Simulation summary

tetragonal BaMn2Sn2 (space group I4/mmm), neutral missing barium atom (V_{Ba}), 25-atom simulation cell, with respect to the elemental phases by DFT (PBEsol) => formation energy 3.75 eV
hexagonal Ru5Rh (space group P-6m2), neutral missing ruthenium atom (V_{Ru}) (site 1 of 3), 54-atom simulation cell, Rh-rich chemical potentials by SevenNet-0 (machine-learned potential) => formation energy 1.59 eV